α-gallium nitride, indium-manganese pair (In_Ga–Mn_Ga), charge +1, spin 3/2, about C1 symmetry, nucleus: Ga with 4 N at 1.93 to 2.01 Å, 3.18 Å from the atom with the most spin by r2SCAN on HSE06 geometries (remark: the isotropic part lacks core polarization; in a test radical the isotropic part was over 25% off the all-electron value) → Fermi contact term for ⁶⁹Ga 20.5 MHz, ⁶⁹Ga anisotropic hyperfine parameter b (A∥ = a + 2b) 1.25 MHz
monoclinic gallium oxide, calcium incorporated on the gallium sublattice (Ca_Ga), charge 0, spin 1/2, on the Ga site with 6 O at a mean 2.00 Å, about C1 symmetry, nucleus: Ga with 6 O at 1.94 to 2.08 Å, 4.41 Å from the atom with the most spin by r2SCAN on HSE06 geometries (remark: the isotropic part lacks core polarization; in a test radical the isotropic part was over 25% off the all-electron value) → Fermi contact term for ⁶⁹Ga -13.3 MHz, ⁶⁹Ga anisotropic hyperfine parameter b (A∥ = a + 2b) 0.78 MHz